According to r2SCAN+U, monoclinic KTiHP₂O₈ (Pc) has an E_form of -2.5 eV atom⁻¹.

At the DFT (PBEsol) level, Nb2PdAl3 (P63/mmc) shows a square-wire resistivity ρ (w = 8 nm, T = 300 K) of 22.9 uOhm cm.

According to r2SCAN meta-GGA, tetragonal Mg₄SrGe₃ (P4/mmm) has a magnetization M of 0.0 Bohr magnetons per atom.

According to r2SCAN with the gap of HSE06, with independent particles, monoclinic ScFe₃Bi₄O₁₂ (C2) (gap: HSE06, wavelength: 248, period: 100, width: 30, height: 150) has a film RI at 248 nm of 2.99 and an optical constant k of the film at 248 nm of 0.69.